Li2Sn2Te3 (P-3m1) by r²SCAN -> mean atomic volume 29.0 Å3/atom
Ti5Ge4 (Pnma), (111) surface plane by GGA-PBEsol -> surface energy per unit area 1.99 J m⁻²
ordered Hf0.5Zr0.5NI0.5Br0.5 (P2) by r²SCAN -> mean atomic volume 24.1 Å3/atom
GaSbTe (Pbam) by r2SCAN+D4 -> mean atomic volume 31.5 Å3/atom
Li8Hf7N12 (C2/m) by HSE -> theoretical E_gap 2.18 eV
RbAl3Sn2As6 (I-4m2) by HSE -> theoretical Eg (direct) 0.26 eV
RuSiAsP (Pnma) by GGA-PBEsol -> compression modulus 159 GPa
LuTa4Re3Os2 (R-3m) by r²SCAN -> net magnetization 0.00 Bohr magnetons per atom
Ti2Ni4Pd5Al (P4/mmm), (112) surface plane, spin polarization neglected by LDA -> surface energy per unit area 2.44 J m⁻²
Ag16AuB15O32 (P1) by r2SCANh -> mean atomic volume 14.2 Å3/atom
CaGaTaO5 (C2/c) by HSE -> theoretical E_gap 5.35 eV
Cs3BS3 (P21/c) by r²SCAN -> compression modulus 14 GPa
Ti30N31 (P3m1) by r²SCAN -> ΔEf -1.89 eV per atom
ordered Ga0.25Al0.75Sb0.75As0.25 (Pmn21), H in an interstitial position (H_i) by r2SCAN+rVV10, against HSE06's band edges -> defect donor level below the conduction band edge 1.04 eV, defect acceptor level above the valence band edge 0.36 eV, deepest defect level measured from the nearest band edge 0.36 eV, formation energy of H_i⁺ at the VBM 1.50 eV
ordered Rb0.5Li0.5O (C2/m) by r2SCAN's bands and phonons, by Fröhlich's formula -> Fröhlich coupling constant α of the more strongly coupled carrier (r2SCAN phonons) 9.9
Pt2GaGe (Pmc21) by r²SCAN -> mean atomic volume 16.2 Å3/atom
TiRh3Zn2 (P4/nmm) by r²SCAN -> theoretical E_gap 0.00 eV
Sr8O7 (Cmme) by r2SCAN+rVV10 -> volumetric mass density 4.82 g/cm³, energy relative to the most stable decomposition products 58 meV/atom, E_coh per atom 5.15 eV per atom, Fermi-level density of states 0.05 per eV per atom
Zn3GaOF7 (Imm2) by HSE -> mean atomic volume 11.6 Å3/atom
AcSi (Cmcm) by r²SCAN -> ΔEf -0.65 eV per atom
Cd2Al4Cr3Te12 (P-3m1), (01-11) surface plane by r2SCAN+rVV10 -> surface energy per unit area 0.52 J m⁻²
K2CuSc5Ta2W6O32 (P2) by r²SCAN -> compression modulus 114 GPa
CuInSi2P4 (I-42m), (001) surface plane by r2SCAN+rVV10 -> surface energy per unit area 1.03 J m⁻²
Hf2Pb (P63/mmc) by r²SCAN -> ΔEf -0.05 eV per atom